{"formula": "Co2 Mn1 Se4", "sg": "Fd3̄m", "xc": "r2SCAN", "bulk modulus B_0 [GPa]": 86}
{"formula": "NiIr3", "sg": "C2/m", "xc": "r2SCAN", "bulk modulus B_0 [GPa]": 319}
{"formula": "Ba1 Bi1 Rh1", "sg": "C2/m", "xc": "r2SCAN+rVV10", "bulk modulus B_0 [GPa]": 43}
{"formula": "Al1 Ge1 Ni4", "sg": "Pmc2₁", "xc": "r2SCAN", "bulk modulus B_0 [GPa]": 192}
{"formula": "Bi1 Mo1 S1", "sg": "C2/m", "xc": "r2SCAN+rVV10", "bulk modulus B_0 [GPa]": 62}
{"formula": "Pd2 Si2 Tm1", "sg": "I4/mmm", "xc": "r2SCAN", "bulk modulus B_0 [GPa]": 146}
{"formula": "CrB-type YCo", "sg": "Cmcm", "xc": "r2SCAN", "bulk modulus B_0 [GPa]": 70}
{"formula": "Ag3 Ba2 Sb4 Sc1", "sg": "P4̄m2", "xc": "r2SCAN+rVV10", "bulk modulus B_0 [GPa]": 54}
{"formula": "ZrMnGe", "sg": "Pnma", "xc": "r2SCAN", "bulk modulus B_0 [GPa]": 121}
{"formula": "C11H10N2O", "sg": "Cc", "xc": "r2SCAN+rVV10", "bulk modulus B_0 [GPa]": 14}
{"formula": "Ga3 Hf1 Ir2 Ni1 Zr2", "sg": "Amm2", "xc": "r2SCAN", "bulk modulus B_0 [GPa]": 171}
{"formula": "Pt9 Sc1 Sn2", "sg": "P4/mmm", "xc": "r2SCAN", "bulk modulus B_0 [GPa]": 220}
{"formula": "nadorite (PbSbO₂Cl)", "xc": "r2SCAN", "bulk modulus B_0 [GPa]": 56}
{"formula": "Au1 Ga4 La2 Ni3", "sg": "P4̄m2", "xc": "r2SCAN", "bulk modulus B_0 [GPa]": 106}
{"formula": "ordered Hf₀.₁₂₅Ti₀.₈₇₅N", "sg": "Fm3̄m", "xc": "r2SCAN", "bulk modulus B_0 [GPa]": 291}
{"formula": "Mn3 Si5 Tb2", "sg": "P4/mnc", "xc": "r2SCAN", "bulk modulus B_0 [GPa]": 106}
{"formula": "C₉H₁₀BF₃N₃P", "sg": "P2₁", "xc": "r2SCAN+rVV10", "bulk modulus B_0 [GPa]": 13}
{"formula": "Au4 Tm1", "sg": "I4/m", "xc": "r2SCAN", "bulk modulus B_0 [GPa]": 133}
{"formula": "Sc4RhPdCu2", "sg": "R-3m", "xc": "r2SCAN", "bulk modulus B_0 [GPa]": 113}
{"formula": "As2 Si1 Zr6", "sg": "P6̄2m", "xc": "r2SCAN", "bulk modulus B_0 [GPa]": 134}
{"formula": "Bi1 Pt2 Y5", "sg": "I4/mcm", "xc": "r2SCAN", "bulk modulus B_0 [GPa]": 68}
{"formula": "Ni1 Rh3 Ti4", "sg": "P4/mmm", "xc": "r2SCAN", "bulk modulus B_0 [GPa]": 198}
{"formula": "indium trichloride (InCl₃)", "sg": "C2/m", "xc": "r2SCAN+rVV10", "bulk modulus B_0 [GPa]": 17}
{"formula": "Co1 P2 Rh1 Sr1", "sg": "I4̄m2", "xc": "r2SCAN", "bulk modulus B_0 [GPa]": 85}